Calculated properties

Sc4PS4(110) in I4/m, 11.5 Å slab by HSEsol → vacuum work function 3.54 eV
Bi2MnNiO6 in P21/c, neutral Vac_Ni center, 40-atom cell, μi = μi(pure element) by DFT-PBEsol → ΔEf 1.19 eV